compound  space group  case  theory  remark  result
Co5PtNi2  #139  -  DFT-LDA  -  electronic DOS in a window of about ±0.4 eV centered on the Fermi energy 1.242 states/eV per atom; spin polarisation near the Fermi level -57.12 %; maximum local spin moment 1.752 Bohr magnetons
SrPd3Au2  #65  -  r2SCAN meta-GGA  doubtful: the average over energy may be far from the value at the Fermi level itself, and can even change the other way  electronic DOS in a window of about ±0.4 eV centered on the Fermi energy 0.550 states/eV per atom
SrYAl2Ga2  #44  -  AM05  -  electronic DOS in a window of about ±0.4 eV centered on the Fermi energy 0.512 states/eV per atom
ScNiRh2B2  Cccm  -  r2SCAN meta-GGA  -  electronic DOS in a window of about ±0.4 eV centered on the Fermi energy 0.374 states/eV per atom; maximum phonon frequency at Γ (simulation cell) 762.5 cm-1
BaSr2Si6  #148  -  DFT (PBEsol)  -  electronic DOS in a window of about ±0.4 eV centered on the Fermi energy 0.282 states/eV per atom; Hill shear modulus 38.85 GPa; isotropic Young's modulus in the Voigt–Reuss–Hill (VRH) scheme 95.43 GPa; maximum phonon frequency at Γ (simulation cell) 418.0 cm-1; ΔH_mix relative to BaSi2 (P-3m1) and SrSi2 (P-3m1) 4.643 meV/atom; isotropic Poisson ratio (VRH) 0.228
Ta5Nb3Se4  #107  -  rVV10  -  electronic DOS in a window of about ±0.4 eV centered on the Fermi energy 0.616 states/eV per atom; Hill shear modulus 43.58 GPa; isotropic Young's modulus in the Voigt–Reuss–Hill (VRH) scheme 109.9 GPa; maximum phonon frequency at Γ (simulation cell) 226.0 cm-1; ΔH_mix relative to Ta2Se (P4/nmm) and Nb2Se (P4/nmm) -27.53 meV/atom; isotropic Poisson ratio (VRH) 0.261
YRu2GeSi  #42  -  HSE06 hybrid DFT  -  electronic DOS in a window of about ±0.4 eV centered on the Fermi energy 0.344 states/eV per atom
TaCu2  I4/mmm  -  HSEsol  -  electronic DOS in a window of about ±0.4 eV centered on the Fermi energy 0.582 states/eV per atom; maximum phonon frequency at Γ (simulation cell) 228.0 cm-1
ZrSnPt3Se10  P3m1  at 1.5 GPa  GFN1-xTB (tight binding)  doubtful: it relaxed to a cell whose proportions differ from the given one's by over 8%  electronic DOS in a window of about ±0.4 eV centered on the Fermi energy 0.529 states/eV per atom
La3Zn2Sn2  #71  -  MS2  -  electronic DOS in a window of about ±0.4 eV centered on the Fermi energy 0.848 states/eV per atom
Zr5VAu2  #115  -  SCAN+rVV10  not the ground state  electronic DOS in a window of about ±0.4 eV centered on the Fermi energy 0.748 states/eV per atom; spin polarisation near the Fermi level -7.61 %; maximum local spin moment 2.148 Bohr magnetons
ZrTiAl2  #123  -  r2SCAN meta-GGA  -  electronic DOS in a window of about ±0.4 eV centered on the Fermi energy 0.747 states/eV per atom; maximum phonon frequency at Γ (simulation cell) 316.5 cm-1
SrCdCu4O6  #25  +3.6% biaxial strain in the (001) plane, other dimensions held  AM05+U  -  electronic DOS in a window of about ±0.4 eV centered on the Fermi energy 0.311 states/eV per atom
Y6AlGaN2  Fm-3m  -  vdW-DF3-opt2  -  electronic DOS in a window of about ±0.4 eV centered on the Fermi energy 0.381 states/eV per atom; maximum phonon frequency at Γ (simulation cell) 441.5 cm-1; ΔH_mix relative to Y3GaN (Pm-3m) and Y3AlN (Pm-3m) 0.413 meV/atom
MgSnPbAs2  #8  -  OFR2  -  electronic DOS in a window of about ±0.4 eV centered on the Fermi energy 0.248 states/eV per atom
WIn2PO8  #65  -  HSE06 hybrid DFT  -  electronic DOS in a window of about ±0.4 eV centered on the Fermi energy 0.196 states/eV per atom